Relaxed structures from a DFT study of As on Ge's site at the 90° Shockley partial in Ge (Fd-3m)

They can include metastable forms and reference structures, such as a clean host or a free molecule. Learned potentials proposed many of the starting structures, and made any amorphous part.

The defect in the dipole's cell (AsGe575, charge -1), relaxed in r2SCAN:
576
Lattice="19.6666 -19.7399 -0.006 21.9507 19.7399 -0.0039 0 0 16.0607" pbc="T T T"
Ge 17.183 -13.565 0.034
Ge 24.105 -13.559 0.037
Ge 19.494 -12.741 0.029
Ge 26.37 -12.688 0.031
Ge 12.451 -10.298 0.024
Ge 7.801 -6.953 0.047
Ge 10.132 -6.046 0.043
Ge 32.063 3.478 0.034
Ge 32.067 6.012 0.025
Ge 34.398 6.933 0.031
Ge 27.413 9.454 -0.002
Ge 29.755 10.281 0.023
Ge 15.828 12.72 0.017
Ge 22.713 12.744 0.029
Ge 18.102 13.571 0.028
Ge 25.026 13.565 0.04
Ge 21.939 -16.857 0.087
Ge 17.282 -16.027 0.068
Ge 10.121 -3.522 0.067
Ge 33.14 -2.996 0.068
Ge 5.28 -2.871 0.105
Ge 39.618 -0.416 0.142
Ge 36.925 2.868 0.071
Ge 9.04 3.032 0.115
Ge 4.541 3.728 0.094
Ge 18.009 16.022 0.075
Ge 24.924 16.027 0.08
Ge 20.278 16.864 0.079
Ge 2.593 0.422 0.183
Ge 37.254 0.406 0.175
Ge 32.588 -0.614 0.283
Ge 4.947 -0.41 0.257
Ge 9.491 0.654 0.543
Ge 11.864 0.671 1.493
Ge 30.273 -0.625 1.567
Ge 16.441 -0.413 1.774
Ge 18.799 0.415 1.846
Ge 29.774 -10.22 1.945
Ge 32.083 -7.086 1.944
Ge 27.518 -6.185 1.935
Ge 20.762 -3.704 1.918
Ge 27.577 -3.749 1.907
Ge 13.727 -3.631 1.899
Ge 29.883 -3.021 1.884
Ge 16.129 -2.864 1.899
Ge 23.09 -2.862 1.917
Ge 23.333 -0.406 1.884
Ge 25.664 0.431 1.861
Ge 19.094 2.868 1.9
Ge 26.051 2.875 1.924
Ge 12.307 3.053 1.866
Ge 21.428 3.708 1.916
Ge 28.454 3.652 1.933
Ge 14.619 3.76 1.883
Ge 14.677 6.201 1.925
Ge 16.977 7.006 1.944
Ge 10.121 7.106 1.942
Ge 13.664 -13.601 2.047
Ge 20.661 -13.565 2.043
Ge 15.989 -12.754 2.035
Ge 22.953 -12.733 2.038
Ge 15.966 -10.28 2.003
Ge 22.913 -10.278 1.997
Ge 18.295 -9.459 1.994
Ge 11.287 -9.431 2.033
Ge 25.203 -9.435 1.988
Ge 18.327 -6.993 1.956
Ge 25.22 -6.991 1.954
Ge 11.303 -6.919 2.038
Ge 20.655 -6.166 1.952
Ge 34.347 -6.221 2.022
Ge 13.66 -6.118 1.956
Ge 28.533 6.129 1.975
Ge 21.541 6.17 1.951
Ge 7.851 6.26 2.05
Ge 30.903 6.903 2.026
Ge 23.872 6.995 1.962
Ge 30.92 9.416 2.031
Ge 16.996 9.453 1.979
Ge 23.908 9.46 1.997
Ge 12.432 10.241 1.951
Ge 19.29 10.287 1.993
Ge 26.238 10.278 2.01
Ge 19.251 12.743 2.03
Ge 26.215 12.751 2.042
Ge 21.546 13.571 2.04
Ge 18.477 -16.852 2.083
Ge 20.769 -16.022 2.084
Ge 6.591 -6.151 2.06
Ge 34.282 -3.785 2.066
Ge 6.513 -3.674 2.098
Ge 36.516 -2.88 2.076
Ge 8.83 -2.77 2.113
Ge 40.733 0.423 2.148
Ge 33.364 2.753 2.072
Ge 5.691 2.896 2.112
Ge 35.685 3.662 2.068
Ge 7.912 3.828 2.11
Ge 21.442 16.028 2.08
Ge 23.734 16.856 2.094
Ge 1.47 -0.42 2.176
Ge 36.121 -0.432 2.199
Ge 33.701 0.287 2.286
Ge 6.061 0.445 2.285
Ge 8.438 -0.325 2.478
Ge 12.927 -0.31 3.578
Ge 29.233 0.316 3.647
Ge 26.841 -0.412 3.809
Ge 15.323 0.428 3.757
Ge 28.626 -7.021 3.943
Ge 30.94 -6.314 3.939
Ge 30.939 -3.914 3.907
Ge 17.275 -3.7 3.916
Ge 24.211 -3.689 3.926
Ge 19.632 -2.875 3.922
Ge 26.526 -2.862 3.906
Ge 12.558 -2.761 3.898
Ge 19.9 -0.418 3.872
Ge 22.242 0.43 3.894
Ge 29.629 2.765 3.92
Ge 15.666 2.876 3.884
Ge 22.554 2.883 3.927
Ge 17.984 3.701 3.91
Ge 24.914 3.711 3.936
Ge 11.258 3.937 3.899
Ge 18.088 6.161 3.948
Ge 11.262 6.339 3.938
Ge 13.577 7.042 3.939
Ge 17.183 -13.563 4.048
Ge 19.495 -12.739 4.044
Ge 26.372 -12.686 4.046
Ge 12.453 -10.291 4.04
Ge 19.46 -10.277 4.007
Ge 26.338 -10.252 4
Ge 14.791 -9.454 4.007
Ge 21.771 -9.447 4
Ge 28.627 -9.439 3.956
Ge 14.821 -6.969 3.969
Ge 21.8 -6.987 3.964
Ge 17.173 -6.167 3.959
Ge 24.109 -6.147 3.957
Ge 32.073 6.033 4.047
Ge 25.024 6.176 3.971
Ge 34.405 6.943 4.047
Ge 20.401 6.995 3.961
Ge 27.378 6.977 3.985
Ge 13.577 9.461 3.959
Ge 20.434 9.455 3.995
Ge 27.412 9.458 4.017
Ge 15.865 10.278 3.991
Ge 22.746 10.282 4.008
Ge 29.755 10.281 4.039
Ge 15.83 12.713 4.028
Ge 22.714 12.744 4.041
Ge 18.101 13.572 4.04
Ge 21.941 -16.856 4.098
Ge 17.285 -16.024 4.082
Ge 24.107 -13.557 4.051
Ge 7.801 -6.953 4.062
Ge 10.132 -6.045 4.059
Ge 10.121 -3.521 4.082
Ge 33.16 -3.004 4.097
Ge 5.282 -2.871 4.117
Ge 36.928 2.873 4.085
Ge 9.04 3.031 4.13
Ge 32.082 3.51 4.055
Ge 4.542 3.73 4.107
Ge 25.026 13.565 4.054
Ge 18.002 16.025 4.08
Ge 24.927 16.026 4.092
Ge 20.274 16.865 4.092
Ge 39.617 -0.414 4.16
Ge 2.6 0.424 4.183
Ge 37.25 0.41 4.19
Ge 4.951 -0.41 4.263
Ge 32.693 -0.62 4.459
Ge 9.49 0.653 4.559
Ge 11.861 0.671 5.509
Ge 30.353 -0.643 5.563
Ge 16.436 -0.413 5.794
Ge 25.754 0.421 5.848
Ge 27.529 -6.175 5.948
Ge 20.772 -3.699 5.933
Ge 27.591 -3.735 5.918
Ge 13.725 -3.63 5.916
Ge 29.906 -3.028 5.901
Ge 16.126 -2.863 5.916
Ge 23.105 -2.856 5.931
Ge 23.392 -0.403 5.883
Ge 18.791 0.417 5.87
Ge 19.092 2.87 5.918
Ge 26.072 2.871 5.933
Ge 12.306 3.053 5.883
Ge 28.478 3.634 5.941
Ge 21.426 3.71 5.937
Ge 14.617 3.761 5.9
Ge 14.676 6.202 5.943
Ge 15.971 -10.274 6.019
Ge 22.919 -10.272 6.012
Ge 29.775 -10.217 5.961
Ge 18.3 -9.454 6.009
Ge 11.288 -9.428 6.05
Ge 25.209 -9.428 6.003
Ge 32.083 -7.076 5.958
Ge 18.332 -6.989 5.971
Ge 25.229 -6.983 5.969
Ge 20.662 -6.161 5.967
Ge 34.357 -6.235 6.04
Ge 13.66 -6.117 5.972
Ge 28.543 6.119 5.985
Ge 21.539 6.172 5.968
Ge 30.906 6.909 6.047
Ge 16.976 7.006 5.96
Ge 23.87 6.998 5.981
Ge 10.121 7.108 5.958
Ge 30.92 9.421 6.049
Ge 16.996 9.452 5.995
Ge 23.907 9.463 6.013
Ge 12.431 10.249 5.965
Ge 19.291 10.286 6.006
Ge 26.237 10.28 6.028
Ge 19.255 12.74 6.039
Ge 18.487 -16.847 6.094
Ge 20.777 -16.016 6.097
Ge 13.672 -13.589 6.064
Ge 20.667 -13.559 6.057
Ge 15.997 -12.747 6.051
Ge 22.959 -12.728 6.052
Ge 11.302 -6.917 6.054
Ge 6.59 -6.149 6.075
Ge 34.299 -3.804 6.086
Ge 6.512 -3.673 6.113
Ge 36.528 -2.886 6.095
Ge 8.829 -2.769 6.128
Ge 40.771 0.431 6.142
Ge 33.384 2.772 6.097
Ge 5.69 2.897 6.126
Ge 35.703 3.676 6.084
Ge 7.911 3.829 6.125
Ge 7.851 6.261 6.065
Ge 26.214 12.752 6.059
Ge 21.549 13.569 6.052
Ge 21.448 16.026 6.088
Ge 23.738 16.856 6.104
Ge 1.494 -0.418 6.178
Ge 36.171 -0.432 6.238
Ge 6.057 0.445 6.298
Ge 33.784 0.327 6.413
Ge 8.434 -0.325 6.493
Ge 12.921 -0.311 7.594
Ge 29.326 0.304 7.698
Ge 26.908 -0.41 7.824
Ge 15.316 0.428 7.772
Ge 30.955 -3.897 7.937
Ge 17.279 -3.698 7.929
Ge 24.227 -3.681 7.94
Ge 19.639 -2.872 7.935
Ge 26.547 -2.854 7.924
Ge 12.556 -2.762 7.914
Ge 19.926 -0.417 7.879
Ge 22.283 0.425 7.898
Ge 29.654 2.764 7.937
Ge 15.665 2.874 7.899
Ge 22.565 2.881 7.938
Ge 17.982 3.703 7.926
Ge 24.927 3.702 7.948
Ge 11.257 3.938 7.915
Ge 19.467 -10.271 8.022
Ge 26.342 -10.247 8.016
Ge 14.794 -9.45 8.023
Ge 21.777 -9.441 8.015
Ge 28.631 -9.43 7.971
Ge 14.823 -6.965 7.984
Ge 21.808 -6.981 7.979
Ge 28.633 -7.01 7.961
Ge 30.947 -6.3 7.958
Ge 17.176 -6.164 7.973
Ge 24.119 -6.14 7.973
Ge 18.087 6.163 7.965
Ge 25.029 6.169 7.983
Ge 11.261 6.341 7.954
Ge 13.574 7.049 7.955
Ge 20.399 6.997 7.977
Ge 27.385 6.965 7.999
Ge 13.575 9.471 7.977
Ge 20.433 9.457 8.011
Ge 27.414 9.451 8.03
Ge 15.868 10.275 8.009
Ge 22.745 10.284 8.024
Ge 15.836 12.709 8.048
Ge 21.942 -16.854 8.114
Ge 17.302 -16.014 8.096
Ge 17.194 -13.554 8.063
Ge 24.109 -13.554 8.067
Ge 19.504 -12.732 8.059
Ge 26.374 -12.682 8.061
Ge 12.456 -10.286 8.056
Ge 7.799 -6.95 8.078
Ge 10.13 -6.045 8.074
Ge 10.119 -3.521 8.098
Ge 33.185 -3.002 8.108
Ge 5.281 -2.87 8.133
Ge 36.949 2.884 8.099
Ge 9.039 3.033 8.146
Ge 32.1 3.515 8.079
Ge 4.543 3.732 8.123
Ge 32.082 6.04 8.067
Ge 34.412 6.95 8.065
Ge 29.753 10.285 8.055
Ge 22.713 12.745 8.057
Ge 18.111 13.564 8.053
Ge 25.025 13.567 8.07
Ge 18.023 16.013 8.089
Ge 24.926 16.028 8.107
Ge 20.291 16.862 8.101
Ge 39.687 -0.411 8.153
Ge 2.599 0.425 8.2
Ge 37.357 0.432 8.174
Ge 4.95 -0.408 8.28
Ge 32.761 -0.62 8.527
Ge 9.485 0.654 8.575
Ge 11.857 0.671 9.525
Ge 30.415 -0.609 9.68
Ge 16.439 -0.413 9.802
Ge 20.778 -3.696 9.945
Ge 27.607 -3.72 9.942
Ge 13.727 -3.63 9.93
Ge 29.923 -2.997 9.929
Ge 16.128 -2.863 9.929
Ge 23.112 -2.854 9.944
Ge 23.422 -0.404 9.896
Ge 18.797 0.416 9.872
Ge 25.801 0.41 9.872
Ge 19.095 2.869 9.929
Ge 26.084 2.864 9.948
Ge 12.304 3.052 9.897
Ge 21.429 3.709 9.945
Ge 14.616 3.761 9.914
Ge 15.975 -10.27 10.034
Ge 22.922 -10.269 10.028
Ge 29.777 -10.211 9.977
Ge 18.303 -9.451 10.024
Ge 25.213 -9.422 10.019
Ge 32.08 -7.056 9.985
Ge 18.336 -6.986 9.986
Ge 25.236 -6.976 9.985
Ge 20.665 -6.158 9.981
Ge 27.537 -6.162 9.967
Ge 13.661 -6.116 9.987
Ge 28.489 3.619 9.961
Ge 28.548 6.108 10.001
Ge 14.675 6.201 9.956
Ge 21.541 6.172 9.98
Ge 16.976 7.005 9.977
Ge 23.872 6.995 9.992
Ge 10.122 7.113 9.973
Ge 16.998 9.451 10.013
Ge 23.907 9.461 10.027
Ge 12.43 10.263 9.985
Ge 19.292 10.285 10.023
Ge 26.237 10.278 10.04
Ge 18.49 -16.846 10.113
Ge 20.779 -16.015 10.114
Ge 13.683 -13.583 10.079
Ge 20.669 -13.558 10.073
Ge 16.005 -12.742 10.066
Ge 22.961 -12.725 10.068
Ge 11.288 -9.427 10.065
Ge 11.303 -6.916 10.07
Ge 34.363 -6.233 10.059
Ge 6.588 -6.149 10.091
Ge 34.32 -3.802 10.096
Ge 6.509 -3.673 10.129
Ge 36.558 -2.901 10.101
Ge 8.827 -2.769 10.144
Ge 33.416 2.764 10.112
Ge 5.69 2.899 10.143
Ge 35.721 3.685 10.1
Ge 7.91 3.831 10.141
Ge 7.852 6.264 10.081
Ge 30.906 6.914 10.061
Ge 30.92 9.424 10.062
Ge 19.257 12.739 10.059
Ge 26.213 12.752 10.073
Ge 21.55 13.57 10.07
Ge 21.45 16.026 10.107
Ge 23.739 16.857 10.122
Ge 1.496 -0.416 10.201
Ge 36.331 -0.441 10.199
Ge 40.775 0.431 10.171
Ge 6.053 0.445 10.317
Ge 34.017 0.342 10.353
Ge 8.431 -0.325 10.51
Ge 12.924 -0.31 11.607
Ge 29.366 0.27 11.842
Ge 15.321 0.427 11.784
Ge 17.279 -3.699 11.942
Ge 19.638 -2.873 11.946
Ge 26.545 -2.855 11.949
Ge 12.557 -2.761 11.928
Ge 19.918 -0.418 11.883
Ge 26.933 -0.415 11.875
Ge 22.27 0.426 11.892
Ge 15.666 2.874 11.913
Ge 22.563 2.88 11.948
Ge 17.984 3.701 11.939
Ge 11.256 3.938 11.93
Ge 19.465 -10.273 12.037
Ge 26.345 -10.242 12.031
Ge 14.793 -9.452 12.037
Ge 21.775 -9.443 12.03
Ge 28.635 -9.42 11.987
Ge 14.823 -6.967 11.999
Ge 21.806 -6.982 11.993
Ge 28.638 -6.997 11.981
Ge 30.948 -6.259 11.986
Ge 17.176 -6.165 11.987
Ge 24.116 -6.141 11.988
Ge 30.949 -3.842 11.983
Ge 24.226 -3.683 11.955
Ge 29.645 2.744 11.968
Ge 24.926 3.701 11.956
Ge 18.089 6.161 11.979
Ge 25.029 6.168 11.995
Ge 11.261 6.34 11.968
Ge 13.575 7.045 11.968
Ge 20.401 6.996 11.992
Ge 27.384 6.967 12.009
Ge 13.577 9.465 11.988
Ge 20.434 9.456 12.027
Ge 27.413 9.451 12.042
Ge 15.868 10.275 12.026
Ge 22.746 10.283 12.038
Ge 21.941 -16.854 12.132
Ge 17.298 -16.019 12.115
Ge 17.192 -13.558 12.08
Ge 24.11 -13.553 12.083
Ge 19.501 -12.734 12.075
Ge 26.376 -12.678 12.076
Ge 12.456 -10.29 12.07
Ge 7.799 -6.951 12.094
Ge 10.13 -6.045 12.09
Ge 10.119 -3.521 12.113
Ge 33.208 -2.988 12.115
Ge 36.945 2.875 12.119
Ge 32.084 3.51 12.076
Ge 4.543 3.733 12.14
Ge 32.081 6.034 12.07
Ge 34.411 6.945 12.078
Ge 29.754 10.283 12.071
Ge 15.836 12.71 12.069
Ge 22.713 12.745 12.074
Ge 18.11 13.563 12.073
Ge 25.025 13.566 12.086
Ge 18.022 16.012 12.115
Ge 24.925 16.028 12.125
Ge 20.29 16.862 12.122
Ge 5.28 -2.87 12.15
Ge 39.683 -0.412 12.186
Ge 2.594 0.424 12.225
Ge 37.35 0.422 12.221
Ge 9.039 3.032 12.16
As 32.746 -0.571 12.28
Ge 4.946 -0.409 12.301
Ge 9.486 0.653 12.59
Ge 11.86 0.671 13.54
Ge 16.442 -0.414 13.816
Ge 13.727 -3.631 13.944
Ge 16.129 -2.864 13.943
Ge 30.408 -0.564 13.93
Ge 23.375 -0.404 13.9
Ge 18.8 0.415 13.885
Ge 25.73 0.415 13.863
Ge 19.095 2.868 13.943
Ge 12.305 3.053 13.912
Ge 14.618 3.76 13.928
Ge 15.969 -10.278 14.049
Ge 22.916 -10.276 14.042
Ge 29.776 -10.214 13.99
Ge 18.298 -9.457 14.039
Ge 25.205 -9.431 14.035
Ge 32.08 -7.071 13.99
Ge 18.331 -6.991 14
Ge 25.224 -6.987 14.001
Ge 20.66 -6.163 13.996
Ge 27.52 -6.174 13.986
Ge 13.661 -6.118 14.002
Ge 20.77 -3.7 13.959
Ge 27.592 -3.738 13.962
Ge 29.884 -2.958 13.976
Ge 23.102 -2.859 13.957
Ge 26.068 2.864 13.961
Ge 28.472 3.634 13.97
Ge 21.429 3.707 13.958
Ge 28.541 6.116 14.013
Ge 14.677 6.2 13.97
Ge 21.542 6.17 13.995
Ge 16.977 7.004 13.992
Ge 23.873 6.995 14.006
Ge 10.121 7.11 13.987
Ge 16.997 9.451 14.029
Ge 23.907 9.46 14.042
Ge 12.432 10.252 13.993
Ge 19.291 10.286 14.039
Ge 18.484 -16.851 14.132
Ge 20.774 -16.019 14.132
Ge 13.669 -13.602 14.094
Ge 20.665 -13.563 14.089
Ge 15.993 -12.753 14.081
Ge 22.956 -12.731 14.084
Ge 11.287 -9.431 14.079
Ge 11.303 -6.919 14.084
Ge 34.35 -6.219 14.066
Ge 6.589 -6.149 14.107
Ge 34.307 -3.782 14.129
Ge 6.51 -3.673 14.145
Ge 36.545 -2.89 14.121
Ge 33.367 2.748 14.099
Ge 35.689 3.66 14.112
Ge 7.851 6.262 14.095
Ge 30.905 6.903 14.072
Ge 30.921 9.416 14.076
Ge 26.238 10.277 14.054
Ge 19.255 12.74 14.078
Ge 26.214 12.751 14.088
Ge 21.549 13.57 14.088
Ge 21.445 16.026 14.128
Ge 23.736 16.856 14.14
Ge 8.828 -2.769 14.16
Ge 1.486 -0.418 14.228
Ge 36.2 -0.441 14.206
Ge 40.759 0.427 14.205
Ge 5.69 2.897 14.158
Ge 7.911 3.83 14.156
Ge 33.816 0.293 14.32
Ge 6.054 0.445 14.334
Ge 8.433 -0.325 14.526
Ge 12.928 -0.311 15.622
Ge 29.053 0.331 15.78
Ge 15.324 0.427 15.799
Ge 12.559 -2.762 15.943
Ge 19.912 -0.419 15.903
Ge 26.729 -0.42 15.908
Ge 22.26 0.426 15.916
Ge 15.667 2.874 15.928
Ge 11.258 3.938 15.944
Ge 26.335 -10.256 16.046
Ge 21.768 -9.45 16.045
Ge 28.624 -9.443 16.002
Ge 14.821 -6.971 16.014
Ge 21.795 -6.991 16.01
Ge 28.621 -7.027 15.991
Ge 30.934 -6.324 15.994
Ge 17.173 -6.168 16.003
Ge 24.102 -6.153 16.004
Ge 30.927 -3.93 15.961
Ge 17.277 -3.701 15.958
Ge 24.2 -3.697 15.974
Ge 19.635 -2.875 15.963
Ge 26.509 -2.874 15.96
Ge 29.588 2.754 15.99
Ge 22.558 2.88 15.966
Ge 17.985 3.699 15.954
Ge 24.918 3.705 15.971
Ge 18.09 6.159 15.994
Ge 25.027 6.171 16.011
Ge 11.262 6.341 15.982
Ge 13.576 7.045 15.982
Ge 20.402 6.995 16.007
Ge 27.381 6.972 16.024
Ge 13.576 9.465 16.001
Ge 20.434 9.455 16.043
Ge 15.864 10.282 16.037
Ge 19.459 -10.28 16.052
Ge 14.789 -9.457 16.052
Ge 22.746 10.282 16.054
